Y₄GaS₃ [I4/mmm] by anisotropic Eliashberg theory in r2SCAN => superconducting temperature by anisotropic Eliashberg theory in r2SCAN, with any correction for spin-orbit coupling 0.0 K
Ca₃Al₂GeAs [Imm2], spin-orbit: if heavy by anisotropic Eliashberg theory in r2SCAN => superconducting temperature by anisotropic Eliashberg theory in r2SCAN, with any correction for spin-orbit coupling 7.4 K
ScCu₂ [I4/mmm] by anisotropic Eliashberg theory in r2SCAN => superconducting temperature by anisotropic Eliashberg theory in r2SCAN, with any correction for spin-orbit coupling 0.0 K
YCu₄Si₃ [P4/mmm] by anisotropic Eliashberg theory in r2SCAN => superconducting temperature by anisotropic Eliashberg theory in r2SCAN, with any correction for spin-orbit coupling 0.0 K
La2Cu15Al2 [R-3m] by anisotropic Eliashberg theory in r2SCAN => superconducting temperature by anisotropic Eliashberg theory in r2SCAN, with any correction for spin-orbit coupling 0.7 K
V₈Ru [I4/mmm] by anisotropic Eliashberg theory in r2SCAN => superconducting temperature by anisotropic Eliashberg theory in r2SCAN, with any correction for spin-orbit coupling 11.9 K
MgZr4C3 [R-3m] by anisotropic Eliashberg theory in r2SCAN => superconducting temperature by anisotropic Eliashberg theory in r2SCAN, with any correction for spin-orbit coupling 0.0 K
ordered Zr₀.₂₅Ti₀.₇₅As [P3m1] by anisotropic Eliashberg theory in r2SCAN => superconducting temperature by anisotropic Eliashberg theory in r2SCAN, with any correction for spin-orbit coupling 0.0 K